DFT results

We ran rVV10 on Sn₂PtWS₃Se₅ (Pm) and found that its average distance d_avg from Pt to the 6 nearest atoms is 2.536 angstrom and its average distance d_avg from W to the 6 nearest atoms is 2.534 angstrom.